DFT results

According to PET-OMat-S (machine-learned potential), rhombohedral CrNbCN (R3m, No. 160) has a single-crystal elastic constant C44 of 29.48 GPa, an isotropic Poisson ratio (VRH) of 0.373, a vL (polycrystal) of 7.077 km/s, a polycrystalline shear wave velocity of 3.185 km/s and a ΘD (elastic) of 494.2 K.
According to GGA-PBEsol, rhombohedral ZrSi4C5 (R3m, No. 160) has a crystal density of 3.841 g/cc, an average nearest-neighbor distance of 1.918 Å, a cell length a of 3.153 Å, a cell parameter along the c axis of 39.71 Å and a Zr-site bond length averaged over the 4 nearest neighbours of 2.123 Å.
According to GGA-PBEsol, LaYAl2O6 (I-42m) (-1.2% biaxial strain in the (001) plane) has a strain energy of 3.531 meV/atom and an avg. in-plane stress (+ = tension) of -4.479 GPa.
According to PBE+D3(BJ), SbAs7 (Pm) (+1% biaxial strain in the (100) plane) has a cell length a of 6.632 Å, a b-axis lattice constant of 3.890 Å, a cell parameter along the c axis of 7.272 Å, a crystal density of 6.032 g/cc, an average nearest-neighbor distance of 2.556 Å and a shortest Sb–neighbor distance in the first coordination shell of 2.694 Å.
At the PET-OMat-S (machine-learned potential) level, rhombohedral Cd5Zn3SSe7 (R3m, No. 160) (-3.6% biaxial strain in the (0001) plane, other dimensions held) shows a strain energy of 25.81 meV/atom and an avg. in-plane stress (+ = tension) of -4.588 GPa.
At the r²SCAN level, Lu2ScAlO6 (I4/m) (at 3 GPa) shows a volumetric change of -1.476 %.
At the WC level, tetragonal lanthanum cobalt phosphide (LaCo2P2) (I4/mmm, No. 139) (on the lattice of LaCo2B2) shows a total magnetic moment per atom of 0.0 μB/atom. In the lab, unstrained LaCo2P2 (tetragonal, I4/mmm) shows a saturation moment per atom of 0.156 μB (magnetic measurement).
According to PET-OMat-S (machine-learned potential), tetragonal SnOS (P4/nmm, No. 129) has a mean atomic volume of 16 Å³ per atom.
At the GGA-PBE level, hexagonal TiNi6Ge3Si3 (P-6m2, No. 187) shows a total magnetic moment per atom of 0.1 μB/atom.
At the r²SCAN level, tetragonal Tl2InSbS4 (P-42m, No. 111) (remark: doubtful: it includes the strain energy of another functional's geometry) shows an E_f of -0.3 eV per atom.
At the PBE+D3(BJ) level, trigonal VMoSe2Te2 (P3m1, No. 156) shows a theoretical bandgap energy of 0.0 eV.
At the EAM (force field) level, orthorhombic Ti-W compound TiW (Cmmm, No. 65) shows a mean atomic volume of 17 Å³ per atom.
At the revTPSS level, orthorhombic gallium yttrium nitride (Ga3YN4) (Amm2, No. 38) shows a direction-averaged hole mass mh (harmonic mean) of 1.333 mₑ.
At the LDA level, h-MgO (P63/mmc) shows an E_f of -3.0 eV per atom. Experimentally, MgO (NaCl type, Fm-3m) has a formation enthalpy of -3.118 eV/atom (298 K).
According to revPBE, trigonal magnesium tin phosphide (MgSnP2) (P3m1, No. 156) has an E_f of -0.2 eV per atom.
At the HSE06@PBE level, cubic perovskite rubidium triiodoplumbate shows a theoretical Eg^dir of 1.550 eV.